Calculated properties

compound  symmetry  case  method  result
GaTaO4  Cmmm  -  r²SCAN  modulus of rigidity 110 GPa; E-modulus 283 GPa
rhombohedral TlBiO3  #161  -  Slack's formula on r2SCAN's elastic constants  lattice thermal conductivity at 300 K from the Slack model 0.2 W m⁻¹ K⁻¹
MgHg3  Pm-3m  -  r2SCAN, from the Fermi surface  mean plasma energy ħω_p 8.08 eV
hexagonal LiRu7Rh4  #187  NM calculation  r²SCAN  density 11.47 g/cm³; crystal binding energy relative to isolated atoms 5.63 eV per atom; D(EF) 0.834 per eV per atom
monoclinic Mo2SiSe2S4  #11  -  HSE06  theoretical minimum vertical gap between the valence and conduction bands 0.89 eV
Au3TiTa3O11  R-3c  -  r²SCAN  net spin moment 0.00 μB per atom
hexagonal CsTa6S8  #174  -  PBEsol  net spin moment 0.00 μB per atom
orthorhombic CuPd2O3  #66  -  r2SCAN+rVV10  highest magnetic moment on any atom 0.57 Bohr magnetons; μ0M 0.00 T; E(lowest non-FM order) − E(FM) -53 meV per magnetic atom